SOGGA run on Hf1 Mn1 Pd14 (space group No. 123), neutral palladium-site vacancy (VPd) (site 2 of 5), 32-atom cell finished: average DOS within approximately ±0.4 eV of the Fermi level = 1.085 states/eV per atom, degree of spin polarisation around EF = -0.20 %, net spin magnetic moment per cell = 9.591 μ_B, maximum local spin moment = 3.802 μ_B
AM05 run on Co2 Hf1 Si2 (space group No. 139) finished: average DOS within approximately ±0.4 eV of the Fermi level = 0.568 states/eV per atom
r2SCAN meta-GGA run on In5 Sn2 (space group No. 12) finished: average DOS within approximately ±0.4 eV of the Fermi level = 0.473 states/eV per atom
r²SCAN+D3(BJ) run on Mo1 Ru2 Si3 Zr3 (space group No. 8) finished: average DOS within approximately ±0.4 eV of the Fermi level = 0.333 states/eV per atom
HSEsol run on TiZnIn2 (space group P4/mmm), Au substituting for Zn, 1 in 8 finished: average DOS within approximately ±0.4 eV of the Fermi level = 0.270 states/eV per atom
HSE06 hybrid DFT run on Ca1 Cu1 Y2 (space group No. 123), gold-on-copper substitution (AuCu), 1 in 8 finished: average DOS within approximately ±0.4 eV of the Fermi level = 0.746 states/eV per atom
GGA-PBEsol run on Ca1 Cu1 La1 Pd1 (space group No. 216) finished: average DOS within approximately ±0.4 eV of the Fermi level = 0.628 states/eV per atom
r2SCAN meta-GGA run on Ag1 Au2 In2 Sn1 (space group No. 115), neutral tin on the silver site (SnAg), 24-atom cell (remark: doubtful) finished: average DOS within approximately ±0.4 eV of the Fermi level = 0.312 states/eV per atom
N12 run on cadmium monoxide (space group No. 225), arsenic-on-cadmium substitution (AsCd), 1 in 16 finished: average DOS within approximately ±0.4 eV of the Fermi level = 0.050 states/eV per atom
r²SCAN-L run on Cr4 W1 (space group No. 87) finished: average DOS within approximately ±0.4 eV of the Fermi level = 0.751 states/eV per atom
GGA-PBEsol run on CuFe2S3 (space group Pnma), neutral H interstitial, 24-atom cell (remark: doubtful: the cells may be in different spin or electronic states, so their differences needn't come from the stated change) finished: average DOS within approximately ±0.4 eV of the Fermi level = 0.636 states/eV per atom
GGA-PBEsol run on Bi1 Mg6 Sn5 (space group No. 12), germanium-on-tin substitution (GeSn) (site 3 of 3), 1 in 10 finished: average DOS within approximately ±0.4 eV of the Fermi level = 0.412 states/eV per atom
r2SCAN meta-GGA run on B1 Ni6 Si2 (space group No. 157), neutral nickel-site vacancy (VNi) (12-fold site), 27-atom cell finished: average DOS within approximately ±0.4 eV of the Fermi level = 0.453 states/eV per atom
r²SCAN+SOC run on Ir6 Mo1 V1 (space group No. 187), copper-on-iridium substitution (Cu_Ir) (site 2 of 2), 8.33% Cu finished: average DOS within approximately ±0.4 eV of the Fermi level = 0.597 states/eV per atom
HSE06 hybrid DFT run on Al4 Ca1 Pt1 (space group No. 63) finished: average DOS within approximately ±0.4 eV of the Fermi level = 0.262 states/eV per atom
GFN1-xTB (tight binding) run on PbSiGe6 (space group I-4) finished: average DOS within approximately ±0.4 eV of the Fermi level = 0.091 states/eV per atom, Hill-averaged shear modulus GH = 29.67 GPa, modulus of elasticity (Hill average) = 77.36 GPa, highest Γ-point phonon frequency of the simulation cell = 282.1 cm^-1, Poisson's ratio (Voigt–Reuss–Hill average) = 0.304, vL (polycrystal) = 4.407 km s⁻¹
r2SCAN meta-GGA run on La4Pt3Au (space group Pmm2), neutral La vacancy (next to 2 Au and 5 Pt), 32-atom cell finished: average DOS within approximately ±0.4 eV of the Fermi level = 0.735 states/eV per atom
BEEF-vdW run on In1 Mg1 Rh4 Zn2 (space group No. 123), neutral magnesium-site vacancy (VMg), 32-atom cell (remark: doubtful) finished: average DOS within approximately ±0.4 eV of the Fermi level = 0.742 states/eV per atom
optPBE-vdW run on Au1 Br4 K2 (space group No. 123) finished: average DOS within approximately ±0.4 eV of the Fermi level = 0.307 states/eV per atom
OFR2 run on Ba4 In6 Sr1 (space group No. 187) finished: average DOS within approximately ±0.4 eV of the Fermi level = 0.693 states/eV per atom
r2SCAN meta-GGA run on Co1 Pt9 Sn2 (space group No. 123), aluminum-on-tin substitution (AlSn), 1 in 4 (remark: not the ground state) finished: average DOS within approximately ±0.4 eV of the Fermi level = 0.603 states/eV per atom, degree of spin polarisation around EF = -8.38 %, net spin magnetic moment per cell = 7.538 μ_B, maximum local spin moment = 2.426 μ_B
r²SCAN+SOC run on mitrofanovite Pt₃Te₄, rhenium-on-platinum substitution (RePt) (next to 3 Pt and 3 Te), 1 in 12 finished: average DOS within approximately ±0.4 eV of the Fermi level = 0.351 states/eV per atom
r²SCAN+rVV10 run on Pd5 Ti3 (space group No. 123), arsenic-on-titanium substitution (AsTi) (next to 10 Pd and 4 Ti), 16.7% As finished: average DOS within approximately ±0.4 eV of the Fermi level = 0.707 states/eV per atom
LAK run on Ir4 Mg8 Sr1 (space group No. 139), neutral iridium-site vacancy (VIr), 52-atom cell (remark: doubtful: the cell's symmetry or starting geometry may have kept it from a lower structure) finished: average DOS within approximately ±0.4 eV of the Fermi level = 0.616 states/eV per atom
HSE06 hybrid DFT run on Ba10Bi4O3 (space group I4/mmm) finished: average DOS within approximately ±0.4 eV of the Fermi level = 0.460 states/eV per atom
optB86b-vdW run on Co2 Ge1 Mn1 (space group No. 225), antimony-on-manganese substitution (SbMn), 1 in 8 finished: average DOS within approximately ±0.4 eV of the Fermi level = 0.437 states/eV per atom, degree of spin polarisation around EF = 35.04 %, maximum local spin moment = 3.120 μ_B
r2SCAN meta-GGA run on Al4 Cu1 Pt1 (space group No. 12) finished: average DOS within approximately ±0.4 eV of the Fermi level = 0.328 states/eV per atom
optB88-vdW run on Ca1 Cu1 Mg1 (space group No. 14), tin-on-magnesium substitution (SnMg), 1 in 8 finished: average DOS within approximately ±0.4 eV of the Fermi level = 0.543 states/eV per atom
r2SCAN meta-GGA run on Cr1 Mn4 W1 (space group No. 216), antimony-on-chromium substitution (SbCr), 1 in 4 finished: average DOS within approximately ±0.4 eV of the Fermi level = 1.285 states/eV per atom
DFT-LDA run on Pd1 Pt5 V4 (space group No. 123), iridium-on-platinum substitution (Ir_Pt) (site 3 of 3), 20% Ir finished: average DOS within approximately ±0.4 eV of the Fermi level = 0.824 states/eV per atom
BEEF-vdW run on La2 Rh3 Zn1 (space group No. 166) finished: average DOS within approximately ±0.4 eV of the Fermi level = 0.472 states/eV per atom
DFT-LDA run on Au1 Si1 Sr1 (space group No. 164), barium-on-strontium substitution (BaSr), 1 in 18 finished: average DOS within approximately ±0.4 eV of the Fermi level = 0.634 states/eV per atom